With HSE06-D3(BJ)//r²SCAN+rVV10, we obtain for tetrakis(ethylmethylamido)hafnium adsorbed on a full inhibitor layer of aniline (bound by aniline + OH* → C6H6N* + H2O; 4.2 per nm²) on a-HfO2 slab with 6.7 surface OH per nm² (1.19 nm² periodic slab model) (remark: not checked against measurements; crowded by its periodic images; one patch of a glass that a learned potential made) a molecular E_ads, negative for exothermic adsorption of -0.89 eV. Calculations on H2 adsorbed on amorphous WO3 with 4.1 OH per nm² (a model of tungsten's native oxide), carrying the product of O-H* + MoO2Cl2 → O-MoO2Cl* + HCl (1.46 nm² periodic slab model) with r²SCAN+rVV10 (remark: not checked against measurements; one patch of a glass that a learned potential made; the precursor's own reaction is doubtful) yield a molecular E_ads, negative for exothermic adsorption of -0.03 eV. Calculations on (cyclopentadienyl)tris(dimethylamido)hafnium adsorbed on a full inhibitor layer of trimethoxy(phenyl)silane (bound by SiPh(OMe)3 → SiC9H13O3* + ½ H2; 1.3 per nm²), less one molecule per cell, on bare W(110) (1.48 nm² cell) with rev-vdW-DF2//r²SCAN+rVV10 (remark: not checked against measurements) yield a molecular E_ads, negative for exothermic adsorption of -1.41 eV. With optB88-vdW//r²SCAN+rVV10, we obtain for bis(ethylcyclopentadienyl)ruthenium adsorbed on a full inhibitor layer of butanethiol (bound by BuSH + OH* → C4H9S* + H2O; 3.0 per nm²) on hydroxylated monoclinic ZrO2(-111), with 4.5 bridging OH per nm² (1.33 nm² cell) (remark: not checked against measurements) a molecular E_ads, negative for exothermic adsorption of -1.11 eV.